Simulation summary

| compound | symmetry | case | functional | density of electronic states g(E) within roughly 0.4 eV on either side of the Fermi level [states/eV per atom] | spin polarization P close to the Fermi level [%] | largest single-site spin moment (m_max) [μ_B] |
|---|---|---|---|---|---|---|
| Mn2FeTe3 | R-3c | at 4 GPa | GGA-PBE | 1.045 | -32.46 | 2.407 |